vacuum-separated ZrO2 (100) slab containing 8 cation planes and constructed from the tetragonal structure (space group P42/nmc), indexing cell: 3.6 × 3.6 × 5.2 Å, supercell: 2×1, surfaces: bare
functional: r²SCAN+rVV10
remark: not checked against measurements; the film left that phase as it relaxed, and what it became depends on the search; the k-mesh can miss a band edge
ionisation energy (mean of both faces): 6.00 eV
electron affinity (mean of both faces): 1.98 eV
calculated band gap (counting any surface states): 4.02 eV

Pbcn Hf0.5Zr0.5O2 (100) slab in vacuum (4 cation layers), indexed with a = 4.9 Å, b = 5.7 Å, c = 5.2 Å, alternating Hf/Zr layers, no adsorbates
functional: r²SCAN+rVV10
remark: not checked against measurements; the k-mesh can miss a band edge
ionisation energy (mean of both faces): 7.57 eV
electron affinity (mean of both faces): 3.08 eV
calculated band gap (counting any surface states): 4.50 eV